[HSE06] AlSn4 (space group Ccce), (001) surface, 6.6 Å film: density of states within about 0.2 eV of the Fermi level = 0.470 states/eV per atom